YMnFeSi2 [I-4m2], (100) surface, 3.8 Å film by r2SCAN+SOC (remark: doubtful: it includes the strain energy of another functional's geometry) => surface energy per unit area 1.88 J m⁻²
(010)-oriented Zn2Ba3P4 surface [C2/m, monoclinic], 6.5 Å thick by DFT-PBEsol (remark: doubtful: the gap is so narrow that the bands may be crossed or inverted) => computed energy gap 0.08 eV
Ba2Pd4ZnAs3 [P-4m2], neutral As-on-Pd antisite (site 1 of 3), 30-atom cell by rSCAN => average DOS within approximately ±0.4 eV of the Fermi level 0.437 states/eV per atom
(100)-oriented SnMgNa2Se4 surface [I-4, tetragonal], 10.3 Å thick by hybrid DFT (HSE06) => computed Eg (direct) 2.700 eV
ordered Ta1.75Nb0.25C [P3m1, trigonal], chlorine atom occupying a carbon lattice site (Cl_C) (site 4 of 4), on 1 of 16 sublattice sites by r2SCAN+SOC => substitution energy 4.86 eV
CdI2-type CaI2 [P-3m1], sheet, 1 layer by r2SCAN+D3(BJ)-ATM => conduction-band effective mass 0.64 m0
(010)-oriented PbHfCa2O6 surface [P2_1/c, monoclinic], 11.6 Å thick by DFT-PBEsol => surface energy per unit area 1.19 J m⁻²
Rb2CuF5 [P4/mmm], Cl substituting for F (5-fold site), 1 in 20 by SevenNet-0 (machine-learned potential) => substitution energy 1.55 eV
(100)-oriented RuHfSi surface [Pnma, orthorhombic], 15.9 Å thick by DFT (r2SCAN) => vacuum work function 4.74 eV
AuRh2Y4, slab model of the (10-11) surface, ≈12-Å-thick layer with the outermost Y substituted by La, indices in the ordered crystal's lattice basis by DFT (r2SCAN) => vacuum work function 2.48 eV
PbBa3O4 [Amm2, orthorhombic] by r2SCAN+D3(BJ) => orientationally averaged effective hole mass (harmonic average) 0.437 m0
In2Zn2S5 [R3m, rhombohedral], two-dimensional (2D) nanosheet, 2-layer by r2SCAN+D3(BJ) (remark: doubtful) => vacuum work function 3.50 eV